DFT results

compound	case	method	remark	thermodynamic transition level ε(-3/-4) relative to the valence band maximum of amorphous HfO2 [eV]
Nb_Hf defect near the interface between amorphous HfO2 and the amorphous SiO2 beneath it	distance to interface 2 = 0.2 Å, in a-HfO2, O coordination number 7	HISS	one site in one model; the glass itself may hold the carrier; includes a wider rearrangement of the stack; not converged with the cell's size; the same calculation in HSE06 missed its lab check	6.28